First-principles data

GW (G₀W₀@PBEsol) run on orthorhombic Zn₄STe₃ (Amm2, orthorhombic), neutral S monovacancy (V_S), 32-site supercell finished: calculated largest spacing between adjacent energy levels near the Fermi level = 1.592 eV, calculated gap between the highest occupied and lowest unoccupied levels = 1.592 eV